Simulation summary

| compound | space group | method | result |
|---|---|---|---|
| Cl6FeLiTl2 | P-3m1 | r2SCAN+U+rVV10 | largest atomic moment 4.05 μB; magnetisation 0.00 T; lead of parallel spins over the best other order -7 meV per magnetic atom |
| EuGePtZn2 | I4mm | r2SCAN | density 9.53 g/cm³; energy above competing phases 6 meV/atom; cohesive energy 3.61 eV/atom; states at Fermi level 0.64 per eV per atom |